Simulation summary

rMS-RPBEl predicts that Bi3TiAl2O9 (P-3m1) (remark: doubtful: the cells may be in different spin or electronic states, so their differences needn't come from the stated change) has a DOS near EF (about ±0.4 eV) of 0.240 states/eV per atom.
BEEF-vdW predicts that La12PdAuIn4 (P-62m) has a DOS near EF (about ±0.4 eV) of 1.437 states/eV per atom.
optB88-vdW predicts that TaNbC2 (P2/m) (P2/m ordering) has a DOS near EF (about ±0.4 eV) of 0.339 states/eV per atom.
r2SCAN+rVV10 predicts that Ti7Ni6 (R-3m) ((0001)-plane biaxial strain: +1.5%, cell clamped out of plane) has a DOS near EF (about ±0.4 eV) of 1.190 states/eV per atom, an energy relative to the unstrained structure of 7.596 meV/atom and a ⟨σ∥⟩ (tension positive) of 5.593 GPa.
BEEF-vdW gives Nb8Co4SnSb3 (Cm) a DOS near EF (about ±0.4 eV) of 0.839 states/eV per atom.
vdW-DF2 gives FeCo4Pt6Zn (Pmm2) a DOS near EF (about ±0.4 eV) of 1.086 states/eV per atom, a spin polarization near the Fermi level of -44.51 % and a largest local spin magnetic moment μ_spin of 2.747 Bohr magnetons.
r2SCAN+D3(BJ) gives Pt5S3Se6Te (P3m1) (+1.5% (0001) biaxial strain) a DOS near EF (about ±0.4 eV) of 0.250 states/eV per atom, an energy relative to the unstrained structure of 5.091 meV/atom and a ⟨σ∥⟩ (tension positive) of 2.620 GPa.
LDA gives Sn2As3O10 (Cm) a DOS near EF (about ±0.4 eV) of 0.194 states/eV per atom.
PBEsol predicts that Zr5As4 (P63/mcm) has a DOS near EF (about ±0.4 eV) of 0.534 states/eV per atom.
r2SCAN+rVV10 predicts that C18H12CuS12 (P-1) (-0.75% (010) biaxial strain) has a DOS near EF (about ±0.4 eV) of 0.135 states/eV per atom, an energy relative to the unstrained structure of 0.181 meV/atom and a ⟨σ∥⟩ (tension positive) of -0.299 GPa.
rev-vdW-DF2 gives Sn3VS3Se5 (P3m1) a DOS near EF (about ±0.4 eV) of 0.503 states/eV per atom, a spin polarization near the Fermi level of 14.09 % and a largest local spin magnetic moment μ_spin of 1.531 Bohr magnetons.
mBEEF gives Ta8Co2AlGa (P422) a DOS near EF (about ±0.4 eV) of 0.811 states/eV per atom.
SOGGA gives Au4S3 (I41/amd) a DOS near EF (about ±0.4 eV) of 0.424 states/eV per atom.
r2SCAN predicts that rhombohedral LaCuO3 has a DOS near EF (about ±0.4 eV) of 0.247 states/eV per atom.
LDA predicts that Ti2VMoS8 (Pmm2) has a DOS near EF (about ±0.4 eV) of 0.450 states/eV per atom.
r2SCAN+SOC predicts that Pd20AgAu3 (I4/mmm) ([110] axis strained uniaxially by +2.4%) has a DOS near EF (about ±0.4 eV) of 1.377 states/eV per atom.
AM05 gives MoAl5 (R-3c) a DOS near EF (about ±0.4 eV) of 0.270 states/eV per atom.
TASK gives Al4PNSb2 (I-42m) a DOS near EF (about ±0.4 eV) of 0.065 states/eV per atom.
rev-vdW-DF2 gives Nb3MoSe2Te6 (P3m1) (-1.5% uniaxial strain along [1-100]) a DOS near EF (about ±0.4 eV) of 0.691 states/eV per atom, an energy relative to the unstrained structure of 1.601 meV/atom and a uniaxial stress σ (positive in tension) of -1.203 GPa.
PBEsol gives LaCoNb2O7Br (P4/mmm) a DOS near EF (about ±0.4 eV) of 0.373 states/eV per atom, a spin polarization near the Fermi level of -63.52 % and a largest local spin magnetic moment μ_spin of 2.421 Bohr magnetons.
optPBE-vdW predicts that CoNi5S8 (F-43m) (+0.8% uniaxial strain along [110]) has a DOS near EF (about ±0.4 eV) of 0.596 states/eV per atom.
PBEsol predicts that Mo3VS8 (Pmm2) has a DOS near EF (about ±0.4 eV) of 0.301 states/eV per atom.
LDA predicts that CuWSe4 (P2/c) has a DOS near EF (about ±0.4 eV) of 0.549 states/eV per atom.
LDA predicts that Nb3ReS8 (P-6m2) has a DOS near EF (about ±0.4 eV) of 0.662 states/eV per atom.
r2SCAN gives CoNiAlSi2 (Cm) a DOS near EF (about ±0.4 eV) of 0.222 states/eV per atom and an energy relative to the P2/c ordering of 4.616 meV/atom.
r2SCAN gives RuPt (Pmma) a DOS near EF (about ±0.4 eV) of 1.460 states/eV per atom.
PBEsol predicts that rhombohedral boron subnitride B13N2 has a DOS near EF (about ±0.4 eV) of 0.178 states/eV per atom.
PBEsol gives Pt2NiAgCo8 (P2/m) (same cell size and shape as Pt2NiAgCu8) a DOS near EF (about ±0.4 eV) of 1.152 states/eV per atom, a spin polarization near the Fermi level of -67.43 % and a largest local spin magnetic moment μ_spin of 1.814 Bohr magnetons.
MGGAC predicts that CoPtNi3Al5 (I4mm) (+3% biaxial strain in the (001) plane) has a DOS near EF (about ±0.4 eV) of 0.508 states/eV per atom.
SCAN+rVV10 gives TaNbIr10 (C2/m) a DOS near EF (about ±0.4 eV) of 0.611 states/eV per atom.
LDA predicts that HfPtTe4 (P1) has a DOS near EF (about ±0.4 eV) of 0.287 states/eV per atom.
SCAN gives TaNb2Ru8Co (Cm) (-1.5% (001) biaxial strain) a DOS near EF (about ±0.4 eV) of 1.052 states/eV per atom.